Simulation summary

Mg19P2N10Te (space group P63/mmc) | r2SCAN meta-GGA | magnetic moment per atom 0.00 Bohr magnetons per atom
Ga3Te2 (space group P3m1) | r2SCAN+rVV10 | magnetic moment per atom 0.00 Bohr magnetons per atom
AgAsO3 (space group C2/c) | r2SCAN meta-GGA | magnetic moment per atom 0.00 Bohr magnetons per atom
Al2RuO5 (space group P2_1/c) | r2SCAN meta-GGA | magnetic moment per atom 0.00 Bohr magnetons per atom
TiNbVIn (space group P4/mmm) | r2SCAN meta-GGA | magnetic moment per atom 0.00 Bohr magnetons per atom
K5Ag6TbCu2F32 (space group C2) | HSE06 hybrid DFT (remark: 4f moments left out) | magnetic moment per atom 0.00 Bohr magnetons per atom
copper(I) fluoride (space group Pnma) | r2SCAN+U | magnetic moment per atom 0.00 Bohr magnetons per atom
MgMoF8 (space group P2_1) | r2SCAN+rVV10 | magnetic moment per atom 0.00 Bohr magnetons per atom
WTc4 (space group I4/m) | r2SCAN meta-GGA | magnetic moment per atom 0.00 Bohr magnetons per atom
LiAl2SiB6O13(OH)3 (space group Cm) | r2SCAN meta-GGA | magnetic moment per atom 0.00 Bohr magnetons per atom
Sc2FeRh4AlB2 (space group Pmc2_1) | r2SCAN meta-GGA | magnetic moment per atom 0.00 Bohr magnetons per atom
Ge2S3F2 (space group P-3c1) | r2SCAN+rVV10 | magnetic moment per atom 0.00 Bohr magnetons per atom